Simulation summary

Task: estimate the DFT-LDA result for orthorhombic Pb$_2$Sn$_2$SeS$_2$Te [Pmmm, #47] (remark: doubtful: it includes the strain energy of another functional's geometry).
Answer: mixing energy relative to Pb$_2$Sn$_2$Se$_3$Te and Pb$_2$Sn$_2$S$_3$Te in the Pmmm structure 11.50 meV per atom